When Co7Au (Fm-3m) (on the lattice of Co7Cu) is calculated with r2SCAN (remark: doubtful: two programs disagree under PBEsol), the bulk modulus is 281 GPa. When niobium ditelluride (NbTe$_{2}$) (P6$_{3}$/mmc) is calculated with r2SCAN+rVV10, the lattice constant a is 3.702 Å, the lattice constant c is 27.16 Å, the density is 7.174 g/cm³ and the mean distance to the nearest neighbour is 2.800 Å. In the lab, NbTe2 (C2/m) shows a density of 7.6 g/cm³. We ran PBEsol on LiPd$_{2}$Sb (Fm$\bar{3}$m) (same cell size and shape as YPd$_{2}$Sb) and found that its density of states within about 0.2 eV of the Fermi level is 0.510 states/eV per atom and its mean Fermi velocity is 6.332 10⁵ m/s. When V$_{3}$MoN$_{2}$ (P3m1) is calculated with PET-MAD-S 1.6 (machine-learned potential), the shear modulus (Hill average) is 79.58 GPa, the Young's modulus (Hill average) is 217.6 GPa, the elastic constant C11 is 456.0 GPa, the elastic constant C12 is 164.5 GPa, the elastic constant C13 is 194.7 GPa and the elastic constant C33 is 438.5 GPa.